{"formula": "Zr₂PdSi₂", "sg": "Immm", "case": "uniaxial strain ∥ [010]: +1%", "xc": "optB88-vdW", "electronic density of states near the Fermi level (within about 0.2 eV) [states/eV per atom]": 0.676}